First-principles data

| compound | symmetry | case | theory | remark | result | observed |
|---|---|---|---|---|---|---|
| rhombohedral ZnSnS2 | #160 | - | optB86b-vdW+U | - | harmonic average of the effective mass of holes over crystal directions 0.621 m₀ | - |
| trigonal GeSi3C3Sn | #156 | at 3 GPa | GFN1-xTB (tight binding) | - | average volume per atom 13.8 A^3/atom | - |
| B2 LiPd | - | - | WC | doubtful: it includes the strain energy of another functional's geometry | E_f -0.35 eV/atom | - |
| Zr3Ti2N5 | C2/m | - | DFT (PBEsol) | - | average volume per atom 10.9 A^3/atom | - |
| CoRu2 | P-3m1 | on the lattice of CoAl2 | DFT (PBE) | - | net magnetization 0.55 μ_B/atom | - |
| rhombohedral K4ZnBiAs | #160 | - | DFT (PBE) | - | calculated density 2.869 g/cm³; average nearest-neighbor distance 3.051 Å; a 5.973 Å; cell parameter along the c axis 28.41 Å; mean distance between the Bi site and its first-shell neighbors 2.594 Å | - |
| monoclinic InScO3 | #12 | - | SevenNet-0 (machine-learned potential) | - | average volume per atom 13.1 A^3/atom | - |
| tetragonal ZrO2 | #137 | +3.6% biaxial strain in the (001) plane, other dimensions held | HSE06@PBE | - | calculated bandgap 5.44 eV | unstrained ZrO2 (tetragonal, P42/nmc): band gap = 5.8 eV |